Task: estimate the HSE06 on r2SCAN geometries result for cleavage on the (100) plane of InP (space group F-43m) (with a stepped cut in a cell of 5.91 × 5.91 Å) (remark: not checked against measurements; the clean faces are a reconstruction, which may need heat to form; may depend on the slab's thickness).
Answer: ideal work of separation to form two relaxed surfaces in the most favorable configuration found with r2SCAN 1.859 J/m2

Q: What does HSE06 on r2SCAN geometries give for cleavage on the (111) plane of Ga2O3 (space group C2/m) (isostructural with β-Ga2O3, a > c > b, 104° between a and c, split at a 1.16 Å gap between atomic planes, exposing oxygen on each side) (remark: not checked against measurements; a lower structure may be missing)?
A: The ideal work of separation to form two surfaces relaxed with (1×1) periodicity is 2.82 J/m2.

Task: estimate the RPBE on rescaled r2SCAN geometries result for cleavage on the (010) plane of IrSi (space group Pnma) (isostructural with MnP, b axis shortest and c longest, split between layers 1.63 Å apart to expose iridium and silicon on each face) (remark: not checked against measurements; may be of another magnetic state).
Answer: ideal work of separation to form two surfaces relaxed with (1×1) periodicity 3.40 J/m2, sum of the unrelaxed surface energies of the two cleavage faces (γ_1 + γ_2) 3.87 J/m2 and maximum traction under rigid separation (estimated at the r2SCAN peak-traction opening) 26.5 GPa

Task: estimate the r2SCAN+rVV10 on r2SCAN geometries result for cleavage through a sheet of Mg on Mo sites in the (100) plane of Mo (space group Im-3m) (Γ_Mg = 2.52 nm⁻² (1 per 4 primitive 2D cells), cell charge q = 0, cleaved between atomic planes spaced by 1.58 Å) (remark: not checked against measurements; r2SCAN probably overstates the clean faces' magnetism).
Answer: relaxed W_sep (total for the two surfaces) 6.51 J/m2

Task: estimate the PBEsol on rescaled r2SCAN geometries result for cleavage through a sheet of V on Ir sites in the (111) plane of Ir (space group Fm-3m) (3.91 V per nm² or 1 per 4 primitive cells of the plane, neutral cell, cut between atomic planes 2.22 Å apart) (remark: not checked against measurements; may be of another magnetic state).
Answer: relaxed W_sep (total for the two surfaces) 5.67 J/m2

Task: estimate the r2SCAN+rVV10 on r2SCAN geometries result for cleavage on the (100) plane of NiSi (space group Pnma) (MnP type, b < a < c, stepped cleavage in a 6.49 × 6.49 Å cell at 118°) (remark: not checked against measurements; may depend on the slab's thickness).
Answer: ideal work of separation to form two relaxed surfaces in the most favorable configuration found with r2SCAN 4.84 J/m2

Task: estimate the DFT-r2SCAN result for cleavage on the (10-10) plane of Os (space group P63/mmc) (split where the atomic layer spacing is 1.58 Å) (remark: not checked against measurements; r2SCAN probably overstates the clean faces' magnetism).
Answer: ideal work of separation to form two surfaces relaxed with (1×1) periodicity 7.34 J/m2, sum of the unrelaxed surface energies of the two cleavage faces (γ_1 + γ_2) 7.67 J/m2, maximum traction under rigid separation 55.5 GPa, critical opening δ_c at peak cohesive stress 0.56 Å and rigid separation energy per cut bond 0.94 eV

Q: What does DFT-r2SCAN give for cleavage through a sheet of Cr on Ru sites in the (0001) plane of Ru (space group P63/mmc) (Γ_Cr = 3.95 nm⁻² (1 per 4 primitive 2D cells), cell charge q = 0, cleaved between atomic planes spaced by 2.13 Å) (remark: not checked against measurements; r2SCAN probably overstates the clean faces' magnetism)?
A: The relaxed W_sep (total for the two surfaces) is 5.60 J/m2.

Task: estimate the DFT-r2SCAN result for cleavage on the (101) plane of Al3Ta (space group I4/mmm) (tI8 D0₂₂, Al/Al termination, cut between layers 0.87 Å apart) (remark: not checked against measurements; r2SCAN probably overstates the clean faces' magnetism).
Answer: ideal work of separation to form two surfaces relaxed with (1×1) periodicity 4.60 J/m2, sum of the unrelaxed surface energies of the two cleavage faces (γ_1 + γ_2) 4.68 J/m2, maximum traction under rigid separation 28.5 GPa, critical opening δ_c at peak cohesive stress 0.64 Å and rigid separation energy per cut bond 0.52 eV

Q: What does RPBE on rescaled r2SCAN geometries give for cleavage through a sheet of Ni on Cu sites in the (100) plane of Cu (space group Fm-3m) (Γ_Ni = 3.92 nm⁻² (1 per 4 primitive 2D cells), cell charge q = 0, cleaved between atomic planes spaced by 1.79 Å) (remark: not checked against measurements)?
A: The relaxed W_sep (total for the two surfaces) is 2.70 J/m2.

Task: estimate the PBEsol on rescaled r2SCAN geometries result for cleavage on the (100) plane of TaP (space group I41md) (NbAs-type structure, a cut that shares one atomic plane's atoms between the two sides, with Ta and P outermost on both sides) (remark: not checked against measurements; may be of another magnetic state; the clean faces are a reconstruction, which may need heat to form).
Answer: ideal work of separation to form two surfaces relaxed with (1×1) periodicity 5.43 J/m2

Task: estimate the PBEsol on rescaled r2SCAN geometries result for cleavage on the (10-11) plane of TiB2 (space group P6/mmm) (AlB2-type structure, cut between atomic planes 1.36 Å apart, with B outermost on both sides) (remark: not checked against measurements).
Answer: ideal work of separation to form two surfaces relaxed with (1×1) periodicity 7.00 J/m2, sum of the unrelaxed surface energies of the two cleavage faces (γ_1 + γ_2) 7.48 J/m2 and maximum traction under rigid separation (estimated at the r2SCAN peak-traction opening) 59.0 GPa